Calculated properties

| compound | symmetry | system | method | remark | result |
|---|---|---|---|---|---|
| orthorhombic GeO6Si2 | C222, no. 21 | under biaxial strain of +0.8% in the (001) plane | PBEsol | - | ΔE vs. the undeformed cell 0.552 meV/atom; mean in-plane normal stress in the tension-positive convention 0.920 GPa |
| β-P4S5 | - | uniaxial strain ε = +0.75% along [001] | PET-OMAD-S+D3(BJ) (machine-learned potential) | - | ΔE vs. the undeformed cell 0.125 meV/atom; tension-positive uniaxial stress 0.251 GPa |
| InGaO3 | R-3 | -2.4% uniaxial strain along [1-100] | PBEsol | - | ΔE vs. the undeformed cell 4.371 meV/atom; tension-positive uniaxial stress -5.168 GPa |
| CoNi2Si6 | Immm | +1% uniaxial strain along [100] | GFN1-xTB (tight binding) | - | ΔE vs. the undeformed cell 0.354 meV/atom; tension-positive uniaxial stress 0.765 GPa |
| rhombohedral Bi2InSbTe6 | R3m, no. 160 | under biaxial strain of -2.4% in the (0001) plane | PBE+D3(BJ) | - | ΔE vs. the undeformed cell 7.665 meV/atom; mean in-plane normal stress in the tension-positive convention -1.633 GPa |
| monoclinic AsLaTe3 | P2_1/m, no. 11 | uniaxial strain ε = +3% along [100] | MACE-MPA-0 (machine-learned potential) | doubtful: it relaxed to a cell whose proportions differ from the given one's by over 8% | ΔE vs. the undeformed cell 5.432 meV/atom; tension-positive uniaxial stress 1.814 GPa |
| orthorhombic tridymite (O2Si) | C222_1, no. 20 | under biaxial strain of -2.4% in the (001) plane | Tersoff (force field) | - | ΔE vs. the undeformed cell 7.881 meV/atom; mean in-plane normal stress in the tension-positive convention -3.318 GPa |
| trigonal ordered InTe0.5Se0.25S0.25 | P3m1, no. 156 | under biaxial strain of -2% in the (0001) plane | PBE+D3(BJ) | - | ΔE vs. the undeformed cell 5.251 meV/atom; mean in-plane normal stress in the tension-positive convention -1.397 GPa |
| RbCuTiN2 | P-4m2 | +0.8% biaxial strain in the (110) plane | PET-OMat-S+D3(BJ) (machine-learned potential) | - | ΔE vs. the undeformed cell 1.261 meV/atom; mean in-plane normal stress in the tension-positive convention 1.483 GPa |
| Sn3Si5 | Cm | -1.2% uniaxial strain along [100] | PET-OMat-S (machine-learned potential) | - | ΔE vs. the undeformed cell 1.229 meV/atom; tension-positive uniaxial stress -1.281 GPa |
| rhombohedral ordered Mg0.4Cd0.2Zn0.4O | R3m, no. 160 | uniaxial strain ε = +1% along [11-20] | SevenNet-0+D3(BJ) (machine-learned potential) | - | ΔE vs. the undeformed cell 0.360 meV/atom; tension-positive uniaxial stress 0.890 GPa |
| orthorhombic NbO6Zr2 | Immm, no. 71 | under biaxial strain of -1.6% in the (001) plane | PET-MAD-S 1.6 (machine-learned potential) | - | ΔE vs. the undeformed cell 8.464 meV/atom; mean in-plane normal stress in the tension-positive convention -8.114 GPa |
| rhombohedral ordered In0.5Al0.5P0.5As0.5 | R3m, no. 160 | under +6.75% shear between [1-100] and [0001] | PBE+D3 | - | ΔE vs. the undeformed cell 9.789 meV/atom; shear component of the stress tensor 1.871 GPa |
| monoclinic ordered Ga0.25Al0.75N | Pm, no. 6 | under biaxial strain of +2.25% in the (001) plane | PBEsol | - | ΔE vs. the undeformed cell 13.00 meV/atom; mean in-plane normal stress in the tension-positive convention 8.570 GPa |
| tetragonal ordered MgS0.25Se0.25Te0.5 | P-42m, no. 111 | +1% biaxial strain in (001), no Poisson relaxation | PBEsol | - | ΔE vs. the undeformed cell 1.597 meV/atom; mean in-plane normal stress in the tension-positive convention 0.906 GPa |
| NiAuMg2 | P4/mmm | +0.5% biaxial strain in the (110) plane | PET-OMAD-S (machine-learned potential) | doubtful: it relaxed to a cell whose proportions differ from the given one's by over 8% | ΔE vs. the undeformed cell 0.165 meV/atom; mean in-plane normal stress in the tension-positive convention 0.343 GPa |